DFT results

According to ωB97X-D3(BJ), the product complex of the gas-phase silylation Rh(MeCp)(chd) + SiH4 → Rh(SiH3)(chd) + MeCpH (singlet; MeCpH: 1-methylcyclopentadiene, chd: 1,3-cyclohexadiene) has a scissile Rh–C bond distance of 2.14 Å, a Rh-C Mayer bond order (bond broken by the reaction) of 2.06, a scissile H–Si bond distance of 2.54 Å, a H-Si Mayer bond order (bond broken by the reaction) of 0.00, a Rh–Si distance (bond formed in the reaction) of 2.37 Å and a Rh-Si Mayer bond order (bond formed by the reaction) of 0.77.